Simulation summary

C12H16Br2CuN4O4 (space group P21/c) | r²SCAN+rVV10 | hole mass (along b): 38 m_e
NaSnClF2 (space group P21/m) | r2SCAN meta-GGA | hole mass (at 12° from [10−1]): 0.86 m_e | hole mass (along b): 3.2 m_e | hole mass (at 2° from [101]): 4.8 m_e
rhombohedral Sr<sub>3</sub>RhCmO<sub>6</sub> (space group R-3c, rhombohedral) | r2SCAN meta-GGA | hole mass (in the ab plane): 5.0 m_e | hole mass (along c): 2.1 m_e
TlAtBr2 (space group R-3m) | r²SCAN+rVV10 | hole mass (in the ab plane): 1.8 m_e | hole mass (along c): 13 m_e
tetragonal Cu<sub>4</sub>GeP<sub>8</sub> (space group I4<sub>1</sub>/a, tetragonal) | r2SCAN meta-GGA | hole mass (in the ab plane): 0.95 m_e | hole mass (along c): 0.89 m_e
orthorhombic Ba<sub>2</sub>ZnBi<sub>2</sub> (space group Cmc2<sub>1</sub>, orthorhombic) | r²SCAN+rVV10 | hole mass (along a): 0.11 m_e | hole mass (along b): 0.53 m_e | hole mass (along c): 0.80 m_e
monoclinic C<sub>7</sub>H<sub>6</sub>N<sub>2</sub>O<sub>5</sub> (space group Cc, monoclinic) | r²SCAN+rVV10 | hole mass (along b): 11 m_e | hole mass (at 2° from the normal to the bc plane): 22 m_e
monoclinic C<sub>6</sub>H<sub>12</sub>MnN<sub>8</sub>O<sub>2</sub> (space group C2/c, monoclinic) | r²SCAN+rVV10 | hole mass (along b): 1.7 m_e | hole mass (along c): 22 m_e
tetragonal CeMgSbN (space group P4/nmm, tetragonal) | r2SCAN meta-GGA | hole mass (in the ab plane): 0.38 m_e | hole mass (along c): 0.91 m_e
O (space group P42/mnm) | r²SCAN+rVV10 | hole mass (in the ab plane): 15 m_e
rhombohedral TlAcI (space group R-3m, rhombohedral) | r²SCAN+rVV10 | hole mass (in the ab plane): 0.62 m_e | hole mass (along c): 2.4 m_e
monoclinic SrZnBe<sub>2</sub>F<sub>8</sub> (space group C2/m, monoclinic) | r2SCAN meta-GGA | hole mass (along b): 11 m_e | hole mass (along a): 25 m_e